First-principles data

Q: What does LAK give for D022 VNi3 (I4/mmm) (+1.6% uniaxial strain along [001])?
A: The mean density of states in a window of roughly ±0.2 eV centred on EF is 0.617 states/eV per atom and the average Fermi velocity is 2.961 10⁵ m/s.

Q: What does r²SCAN give for Al5N4As (Imm2)?
A: The mean density of states in a window of roughly ±0.2 eV centred on EF is 0.089 states/eV per atom.

Task: estimate the MS-B86bl result for tetragonal SrNiSi (P4/nmm).
Answer: mean density of states in a window of roughly ±0.2 eV centred on EF 0.611 states/eV per atom

Q: What does AM05 give for orthorhombic BaAgZnAl2 (Imm2)?
A: The mean density of states in a window of roughly ±0.2 eV centred on EF is 0.645 states/eV per atom.

Q: What does rVV10 give for anti-CdI2-type Ti2O?
A: The mean density of states in a window of roughly ±0.2 eV centred on EF is 0.360 states/eV per atom and the average Fermi velocity is 3.809 10⁵ m/s.

Task: estimate the r2SCAN+rVV10 result for orthorhombic ZrIr2 (Cmmm).
Answer: mean density of states in a window of roughly ±0.2 eV centred on EF 0.556 states/eV per atom

Task: estimate the BLYP result for hexagonal ScIr2Al3 (P6/mmm) (with the lattice vectors of YIr2Al3).
Answer: mean density of states in a window of roughly ±0.2 eV centred on EF 0.598 states/eV per atom

Q: What does PBEsol+SOC give for tetragonal LaIrSi3 (I4mm)?
A: The mean density of states in a window of roughly ±0.2 eV centred on EF is 0.309 states/eV per atom.

Q: What does HSE give for orthorhombic Lu2Pd2Si (Immm) (remark: doubtful)?
A: The mean density of states in a window of roughly ±0.2 eV centred on EF is 0.457 states/eV per atom.

Q: What does r2SCAN+rVV10 give for orthorhombic PtTe5 (Cmmm)?
A: The mean density of states in a window of roughly ±0.2 eV centred on EF is 0.279 states/eV per atom.

Task: estimate the r2SCAN-L result for L12 TiAl3 (Pm-3m).
Answer: mean density of states in a window of roughly ±0.2 eV centred on EF 0.578 states/eV per atom and average Fermi velocity 5.162 10⁵ m/s

Q: What does HSE give for rhombohedral EuIrCuZn (R3m)?
A: The mean density of states in a window of roughly ±0.2 eV centred on EF is 0.338 states/eV per atom, the near-EF spin polarization is 9.29 % and the maximum atom-resolved spin moment is 6.919 μB.

Task: estimate the HSEsol result for trigonal La3As2Bi (P-3m1).
Answer: mean density of states in a window of roughly ±0.2 eV centred on EF 0.112 states/eV per atom

Task: estimate the optB86b-vdW result for monoclinic Ca3CoO6 (C2/m).
Answer: mean density of states in a window of roughly ±0.2 eV centred on EF 0.703 states/eV per atom, near-EF spin polarization -99.04 % and maximum atom-resolved spin moment 1.397 μB

Q: What does GGA-PBEsol give for NbInGa (Cmcm)?
A: The mean density of states in a window of roughly ±0.2 eV centred on EF is 0.357 states/eV per atom, the Voigt–Reuss–Hill shear modulus is 75.35 GPa, the VRH Young's modulus is 188.7 GPa, the Voigt-Reuss-Hill Poisson ratio ν_VRH is 0.252, the polycrystalline longitudinal elastic wave velocity vl is 5.160 km s⁻¹ and the aggregate shear-wave velocity VS is 2.971 km s⁻¹.

Q: What does WC give for orthorhombic BaAgO2 (Cmmm)?
A: The mean density of states in a window of roughly ±0.2 eV centred on EF is 0.478 states/eV per atom.

Q: What does MS1 give for tetragonal ZrNi2Si2 (I4/mmm) (ε_[001] = +0.75%, uniaxial)?
A: The mean density of states in a window of roughly ±0.2 eV centred on EF is 0.554 states/eV per atom, the E(ε) − E(0) is 0.508 meV per atom and the uniaxial tensile stress (negative in compression) is 1.224 GPa.

Task: estimate the rSCAN result for ScYInGa (P4mm).
Answer: mean density of states in a window of roughly ±0.2 eV centred on EF 0.506 states/eV per atom and average Fermi velocity 4.170 10⁵ m/s

Task: estimate the HSE03 result for tetragonal LaMnFeGe2 (I-4m2).
Answer: mean density of states in a window of roughly ±0.2 eV centred on EF 0.317 states/eV per atom, near-EF spin polarization -42.16 % and maximum atom-resolved spin moment 4.145 μB

Q: What does DFT-LDA give for tetragonal Ta3Tl (P4/mmm) (pressure: 3 GPa)?
A: The mean density of states in a window of roughly ±0.2 eV centred on EF is 0.540 states/eV per atom and the average Fermi velocity is 3.632 10⁵ m/s.

Task: estimate the AM05 result for hexagonal CaCuSb (P63/mmc) (with the lattice vectors of CaCuAs).
Answer: mean density of states in a window of roughly ±0.2 eV centred on EF 0.197 states/eV per atom

Task: estimate the GGA-PBEsol result for trigonal GeSiC (P3m1) (ε_[0001] = -2%, uniaxial).
Answer: mean density of states in a window of roughly ±0.2 eV centred on EF 0.195 states/eV per atom and uniaxial tensile stress (negative in compression) -4.654 GPa

Q: What does PBEsol+U give for tetragonal LaTi2Mn3 (P4/mmm)?
A: The mean density of states in a window of roughly ±0.2 eV centred on EF is 1.157 states/eV per atom, the near-EF spin polarization is -36.45 % and the maximum atom-resolved spin moment is 2.431 μB.

Task: estimate the HSE result for rhombohedral Ti4Pt (R-3m).
Answer: mean density of states in a window of roughly ±0.2 eV centred on EF 0.809 states/eV per atom